First-principles data

CsPbTlBr6 (P312) by r²SCAN -> formation energy per atom -1.2 eV/atom
Nb₂Pb₃O₈ (R3̄m) by MACE-MPA-0 (machine-learned potential) -> formation energy per atom -2.0 eV/atom